At the PBEsol on HSE06 geometries level, Cl replacing O neighboring an Al-site vacancy in alpha-Al₂O₃ (charge -1, spin 1/2, about C1 symmetry, nucleus: O with 3 Al at 1.88 to 1.95 Å, with the most spin) shows an isotropic ¹⁷O hyperfine coupling a of -28.2 MHz, an axial ¹⁷O hyperfine coupling b (A∥ = a + 2b) of -82.4 MHz, a quadrupole coupling eQVzz/h of ¹⁷O of -7.24 MHz and a net spin on the atom (in its Voronoi cell) of 0.530 electrons. At the CCSD(T)//PBE0-D3(BJ) level, the gas-phase reaction Fe(C6H6)(cod) → Fe(cod) + C6H6 (cod: 1,5-cyclooctadiene) (remark: not checked against measurements; a ground state's spin is unsure; a large T1 diagnostic) shows a bond dissociation enthalpy at 298 K of 259.8 kJ/mol. According to scalar-relativistic ωB97M-V, an isolated pair of neutral Li and Os atoms (lowest electronic state found, head-on collision, by centre-of-mass energy) (remark: not checked against measurements) has a distance of closest approach (at 300 eV) of 0.535 Å, a distance of closest approach (at 1000 eV) of 0.3517 Å and a distance of closest approach (at 3000 eV) of 0.2206 Å. At the r2SCAN+rVV10 on rescaled PBEsol geometries level, the A-type step on the (111) surface of Al₃Sc (L12 structure, unreconstructed, one layer high, from the vicinal (223) surface with terraces 11.6 Å wide, second lowest-energy edge termination in PBEsol at midway chemical potentials, whose least coordinated atom is Al with 7 neighbours, with 0.33 fewer Sc atoms per period than the crystal and its terraces would have) (remark: such dipoles came out smaller than the few measured ones) shows a step dipole moment per period (positive if it lowers the work function) of 0.353 D.